DFT results

the gas-phase oxidative addition CuCl + HI → CuHClI / transition-state theory with Eckart tunneling on PBE0-D3(BJ)//ωB97X-D3(BJ) (remark: the same calculation in ωB97M-V missed its lab check on rates; needs a change of spin, so may be far slower; may be far slower at low pressure; a path in another spin may be far faster) / log10 of the HPL rate coefficient (cm³ molecule⁻¹ s⁻¹) on the triplet PES at 100 °C -38.9 / log10 of the HPL rate coefficient (cm³ molecule⁻¹ s⁻¹) on the triplet PES at 200 °C -33.0 / log10 of the HPL rate coefficient (cm³ molecule⁻¹ s⁻¹) on the triplet PES at 300 °C -29.1 / log10 of the HPL rate coefficient (cm³ molecule⁻¹ s⁻¹) on the triplet PES at 400 °C -26.4
gas-phase oxidative addition Pt(acac)2 + Si2H6 → Pt(SiH3)2(acac)2, acac: acetylacetonate / transition-state theory with Eckart tunneling on PBE0-D3(BJ)//ωB97X-D3(BJ) (remark: the same calculation in ωB97M-V missed its lab check on rates; may be far slower at low pressure) / base-10 logarithm of the limiting high-pressure rate constant k_∞ in cm³ molecule⁻¹ s⁻¹ at 100 °C -28.6 / base-10 logarithm of the limiting high-pressure rate constant k_∞ in cm³ molecule⁻¹ s⁻¹ at 200 °C -25.6 / base-10 logarithm of the limiting high-pressure rate constant k_∞ in cm³ molecule⁻¹ s⁻¹ at 300 °C -23.5 / base-10 logarithm of the limiting high-pressure rate constant k_∞ in cm³ molecule⁻¹ s⁻¹ at 400 °C -22.1
gas-phase reaction Si(CH3)3(OCH3) + cyclo[NHSiH2NHSiH2] → Si(CH3)3(NHSiH2NHSiH2OCH3), second reactant: a molecular model of a silazane ring of two Si; surface modeled: silicon nitride / transition-state theory with Eckart tunneling on PW6B95-D3(BJ)//ωB97X-D3(BJ) (remark: not checked against measurements; a structure keeps a stray imaginary mode) / base-10 logarithm of the limiting high-pressure rate constant k_∞ in cm³ molecule⁻¹ s⁻¹ at 100 °C -23.7 / base-10 logarithm of the limiting high-pressure rate constant k_∞ in cm³ molecule⁻¹ s⁻¹ at 200 °C -22.3 / base-10 logarithm of the limiting high-pressure rate constant k_∞ in cm³ molecule⁻¹ s⁻¹ at 300 °C -21.4 / base-10 logarithm of the limiting high-pressure rate constant k_∞ in cm³ molecule⁻¹ s⁻¹ at 400 °C -20.7
gas-phase abstraction pathway from Ta(CH3)3Cl2 + SiH3 to Ta(CH3)3Cl + SiH3Cl / transition-state theory with Eckart tunneling on PBE0-D3(BJ)//ωB97X-D3(BJ) (remark: not checked against measurements; part of the path wasn't followed, so the barrier may be higher; overstated, as the saddle lies below the reactants; strong spin-orbit coupling is left out) / base-10 logarithm of the limiting high-pressure rate constant k_∞ in cm³ molecule⁻¹ s⁻¹ at 100 °C -11.9 / base-10 logarithm of the limiting high-pressure rate constant k_∞ in cm³ molecule⁻¹ s⁻¹ at 200 °C -12.2 / base-10 logarithm of the limiting high-pressure rate constant k_∞ in cm³ molecule⁻¹ s⁻¹ at 300 °C -12.3 / base-10 logarithm of the limiting high-pressure rate constant k_∞ in cm³ molecule⁻¹ s⁻¹ at 400 °C -12.4
gas-phase reaction MoOCl4 + SiH(OSiH3)3 → MoH(O)Cl3 + SiCl(OSiH3)3, second reactant: a molecular model of a hydride; surface modeled: silica / transition-state theory with Eckart tunneling on PBE0-D3(BJ)//ωB97X-D3(BJ) (remark: not checked against measurements; part of the path wasn't followed, so the barrier may be higher) / base-10 logarithm of the limiting high-pressure rate constant k_∞ in cm³ molecule⁻¹ s⁻¹ at 100 °C -24.1 / base-10 logarithm of the limiting high-pressure rate constant k_∞ in cm³ molecule⁻¹ s⁻¹ at 200 °C -22.4 / base-10 logarithm of the limiting high-pressure rate constant k_∞ in cm³ molecule⁻¹ s⁻¹ at 300 °C -21.3 / base-10 logarithm of the limiting high-pressure rate constant k_∞ in cm³ molecule⁻¹ s⁻¹ at 400 °C -20.4
ligand redistribution TaF5(g) + Si2H6(g) → TaHF4(g) + SiH3SiH2F(g) / transition-state theory with Eckart tunneling on ωB97M-V//ωB97X-D3(BJ) (remark: not checked against measurements) / base-10 logarithm of the limiting high-pressure rate constant k_∞ in cm³ molecule⁻¹ s⁻¹ at 100 °C -23.6 / base-10 logarithm of the limiting high-pressure rate constant k_∞ in cm³ molecule⁻¹ s⁻¹ at 200 °C -21.6 / base-10 logarithm of the limiting high-pressure rate constant k_∞ in cm³ molecule⁻¹ s⁻¹ at 300 °C -20.2 / base-10 logarithm of the limiting high-pressure rate constant k_∞ in cm³ molecule⁻¹ s⁻¹ at 400 °C -19.3
gas-phase reaction MoOF4 + SiH(OSiH3)3 → MoH(O)F3 + SiF(OSiH3)3, second reactant: a molecular model of a hydride; surface modeled: silica / transition-state theory with Eckart tunneling on r²SCAN-D4//ωB97X-D3(BJ) (ωB97X-V for some structures) (remark: not checked against measurements; part of the path wasn't followed, so the barrier may be higher) / base-10 logarithm of the limiting high-pressure rate constant k_∞ in cm³ molecule⁻¹ s⁻¹ at 100 °C -23.9 / base-10 logarithm of the limiting high-pressure rate constant k_∞ in cm³ molecule⁻¹ s⁻¹ at 200 °C -22.1 / base-10 logarithm of the limiting high-pressure rate constant k_∞ in cm³ molecule⁻¹ s⁻¹ at 300 °C -20.9 / base-10 logarithm of the limiting high-pressure rate constant k_∞ in cm³ molecule⁻¹ s⁻¹ at 400 °C -20.1
gas-phase formation of Rh(HCOO)(PF3)2 and HCl from RhCl(PF3)2 and HCOOH by protonolysis / transition-state theory with Eckart tunneling on PBE0-D3(BJ)//ωB97X-D3(BJ) (remark: the same calculation in ωB97M-V missed its lab check on rates; overstated, as the saddle lies below the reactants) / base-10 logarithm of the limiting high-pressure rate constant k_∞ in cm³ molecule⁻¹ s⁻¹ at 100 °C -11.6 / base-10 logarithm of the limiting high-pressure rate constant k_∞ in cm³ molecule⁻¹ s⁻¹ at 200 °C -12.3 / base-10 logarithm of the limiting high-pressure rate constant k_∞ in cm³ molecule⁻¹ s⁻¹ at 300 °C -12.8 / base-10 logarithm of the limiting high-pressure rate constant k_∞ in cm³ molecule⁻¹ s⁻¹ at 400 °C -13.0
the gas-phase reaction Hf(CH3)2Cp2 + Si(NH2)4 → Hf(NHSi(NH2)3)(CH3)2Cp + CpH, second reactant: a molecular model of an amino group; surface modeled: silicon nitride / transition-state theory with Eckart tunneling on r²SCAN-D4//ωB97X-D3(BJ) (remark: not checked against measurements; another of the model's groups binds in the highest saddle, which may lie too low) / base-10 logarithm of the limiting high-pressure rate constant k_∞ in cm³ molecule⁻¹ s⁻¹ at 100 °C -26.4 / base-10 logarithm of the limiting high-pressure rate constant k_∞ in cm³ molecule⁻¹ s⁻¹ at 200 °C -24.3 / base-10 logarithm of the limiting high-pressure rate constant k_∞ in cm³ molecule⁻¹ s⁻¹ at 300 °C -22.9 / base-10 logarithm of the limiting high-pressure rate constant k_∞ in cm³ molecule⁻¹ s⁻¹ at 400 °C -21.9
gas-phase addition reaction of OsO4 with CH4 giving OsO2(CH3O)(OH) / transition-state theory with Eckart tunneling on PBE0-D3(BJ)//ωB97X-D3(BJ) (remark: not checked against measurements; may be far slower at low pressure) / base-10 logarithm of the limiting high-pressure rate constant k_∞ in cm³ molecule⁻¹ s⁻¹ at 100 °C -35.2 / base-10 logarithm of the limiting high-pressure rate constant k_∞ in cm³ molecule⁻¹ s⁻¹ at 200 °C -30.5 / base-10 logarithm of the limiting high-pressure rate constant k_∞ in cm³ molecule⁻¹ s⁻¹ at 300 °C -27.2 / base-10 logarithm of the limiting high-pressure rate constant k_∞ in cm³ molecule⁻¹ s⁻¹ at 400 °C -24.9
the gas-phase oxidative addition CoCp(CO) + CH3OH → CoH(CH3O)Cp(CO) / transition-state theory with Eckart tunneling on PBE0-D3(BJ)//ωB97X-D3(BJ) (remark: the same calculation in ωB97M-V missed its lab check on rates; needs a change of spin, so may be far slower; may be far slower at low pressure) / log₁₀ k_∞ at 100 °C (singlet PES, k_∞ in cm³ molec⁻¹ s⁻¹) -30.1 / log₁₀ k_∞ at 200 °C (singlet PES, k_∞ in cm³ molec⁻¹ s⁻¹) -27.0 / log₁₀ k_∞ at 300 °C (singlet PES, k_∞ in cm³ molec⁻¹ s⁻¹) -25.0 / log₁₀ k_∞ at 400 °C (singlet PES, k_∞ in cm³ molec⁻¹ s⁻¹) -23.5
the gas-phase ligand exchange Mo(CH2CHCH2)Cp(CO)2 + BH3 → MoHCp(CO)2 + BH2CH2CHCH2 / transition-state theory with Eckart tunneling on PW6B95-D3(BJ)//ωB97X-D3(BJ) (remark: not checked against measurements) / base-10 logarithm of the limiting high-pressure rate constant k_∞ in cm³ molecule⁻¹ s⁻¹ at 100 °C -24.0 / base-10 logarithm of the limiting high-pressure rate constant k_∞ in cm³ molecule⁻¹ s⁻¹ at 200 °C -20.3 / base-10 logarithm of the limiting high-pressure rate constant k_∞ in cm³ molecule⁻¹ s⁻¹ at 300 °C -18.0 / base-10 logarithm of the limiting high-pressure rate constant k_∞ in cm³ molecule⁻¹ s⁻¹ at 400 °C -16.9